DFT results

HfPd₉Zn₂ (#123), Fe at the Pd position (Fe(Pd)) (site 3 of 4), sublattice concentration 1/18 by DFT (PBEsol) -> DOS within ~0.4 eV of EF 0.697 states/eV per atom, spin polarisation near the Fermi level -9.92 %, M_tot per cell 4.614 Bohr magnetons, maximum atom-resolved spin moment 3.271 Bohr magnetons